{"formula": "double perovskite Ca3ReO6", "xc": "r²SCAN", "electron density-of-states effective mass [m₀]": 2.5, "electron effective density of states (Nc) at 300 K [cm^-3]": 9.9e+19, "splitting between the lowest CB and the next like-spin CB [eV]": 0.00, "m_h* [m₀]": 5.9, "hole density-of-states effective mass [m₀]": 12, "effective density of states in the valence band at 300 K [cm^-3]": 1.1e+21}
{"formula": "RbCoFe2Br8", "sg": "P1", "xc": "r²SCAN+U+rVV10", "electron density-of-states effective mass [m₀]": 7.9, "electron effective density of states (Nc) at 300 K [cm^-3]": 5.6e+20, "splitting between the lowest CB and the next like-spin CB [eV]": 0.05, "energy of the opposite-spin conduction band minimum above the CBM [eV]": 1.11, "m_h* [m₀]": 9.0, "hole density-of-states effective mass [m₀]": 7.9}
{"formula": "In2UBr2Cl4", "sg": "C2/m", "xc": "r²SCAN+U", "electron density-of-states effective mass [m₀]": 16, "electron effective density of states (Nc) at 300 K [cm^-3]": 1.6e+21, "splitting between the lowest CB and the next like-spin CB [eV]": 0.00, "energy of the opposite-spin conduction band minimum above the CBM [eV]": 0.93, "m_h* [m₀]": 5.3, "hole density-of-states effective mass [m₀]": 5.3}
{"formula": "NdTeF", "sg": "P4/nmm", "xc": "r²SCAN", "electron density-of-states effective mass [m₀]": 0.45, "electron effective density of states (Nc) at 300 K [cm^-3]": 7.6e+18, "energy separation between the two lowest conduction bands [eV]": 1.04, "m_h* [m₀]": 0.46, "hole density-of-states effective mass [m₀]": 1.3, "effective density of states in the valence band at 300 K [cm^-3]": 3.8e+19}